{"formula": "Y₃Co", "sg": "Pnma", "case": "(001)-oriented surface, t_film = 15.4 Å", "xc": "r2SCAN+rVV10", "vacuum work function [eV]": 3.44}